Calculated properties

compound & case & method & remark & result \\
\hline
reduced-density amorphous InGaZnO$_{4}$ (ρ = 5.53 g cm⁻³) & O atom (bonded to 3 In and 1 Zn; to 3 In without the defect; 3.54 Å from the defect) at interstitial H (charge -1; as a hydroxyl; nearest metals Ga at 2.4 Å, In at 2.6 Å, In at 2.7 Å, Ga at 2.7 Å and Ga at 2.9 Å) & LAK on r²SCAN geometries & such values missed their lab check; a learned potential made the glass; metals trap two of the electrons, and in HSE06 such forms are almost never as stable as charge +1 & ¹⁷O C_Q 3.05 MHz \\
amorphous In-Ga-Zn oxide (In:Ga:Zn = 10:1:1) & O atom (bonded to 2 In and 1 Ga at 1.85 to 2.23 Å), defect-free, quenched sample 3 & r2SCAN & such values missed their lab check; a learned potential made the glass & ¹⁷O C_Q 3.66 MHz; EFG tensor asymmetry 0.70 \\